Experimentally, Y2Mo3O12 (phase not stated) has a refractive index of 2.031 (at 589 nm). According to HSE06, Y$_{2}$Mo$_{3}$O$_{12}$ (Pba2, no. 32) has an ε$_{∞}$ of 3.12, an index of refraction of 1.77, a n$_{max}$ − n$_{min}$ of 0.045, a normal-incidence reflectance below the band gap of 0.077 and an electronic dipole polarizability of 28.0 Å³ per formula unit.
According to r²SCAN+rVV10 and r²SCAN, ordered W$_{0.5}$Mo$_{0.5}$Se$_{2}$ (P$\bar{6}$m2, no. 187) has a peak electromechanical coupling k² of the shear thickness mode of 0.1 %, a largest thin-film piezoelectric coefficient e$_{31}$,f of 0.11 C m⁻² and a (e$_{31}$,f²/ε)_max of 0.1 GPa.
According to r²SCAN, Ca$_{3}$Cr$_{3}$N$_{5}$ (P$\bar{1}$, no. 2) (at T = 600 K) has a phonon frequency at which cumulative κ$_{lat}$ reaches 50% of the total of 58 1/cm and a phonon frequency at which cumulative κ$_{lat}$ reaches 90% of the total of 200 1/cm.
According to r²SCAN + SOC, electrons in ThGa2 (I41/amd) (remark: The undoped crystal's own electrons and holes change the coefficient by 10 μV/K or more up to 10²⁰ per cm³ at 300 K, up to 10²¹ at 600 K and up to 10²¹ at 900 K, and the second set's often at heavier doping and lower temperature too. Those values, of which some even have their sign reversed, hang on the overlap, and on giving electrons and holes the same relaxation time. r2SCAN can close a real gap. HSE06 gives these bands no gap) has a thermoelectric power at 300 K and a carrier density of 1e+18 cm⁻³ of -2 μV/K, a thermoelectric power at 300 K and a carrier density of 1e+19 cm⁻³ of -8 μV/K, a thermoelectric power at 300 K and a carrier density of 1e+20 cm⁻³ of -63 μV/K and a thermoelectric power at 300 K and a carrier density of 1e+21 cm⁻³ of -70 μV/K.
At the r²SCAN level, HfO$_{2}$ (Pbcn, no. 60) shows a highest infrared-active longitudinal optical mode frequency of 753 1/cm.
According to r²SCAN + SOC, Ba$_{3}$TeS$_{2}$ (P$\bar{3}$m1, no. 164) has a Seebeck coefficient S$_{a}$ of the undoped material at 900 K of -500 μV/K and a thermopower S (undoped, c direction, 900 K) of -1054 μV/K.
At the r²SCAN level, TeO$_{2}$ (Fdd2, no. 43) shows an average on-site force constant of Te of 402 N/m and an average on-site force constant of O of 203 N/m.
According to r²SCAN, CuNbN$_{2}$ (R$\bar{3}$m, no. 166) has a conduction-band Fröhlich electron–phonon coupling constant of 0.611, a polaron binding energy for electrons of 29 meV, a polaronic electron mass of 0.36 m_0, a Fröhlich polaron coupling constant for holes of 0.557, a binding energy of the hole polaron of 26 meV and a hole-polaron mass m$_{pol}$ of 0.33 m_0.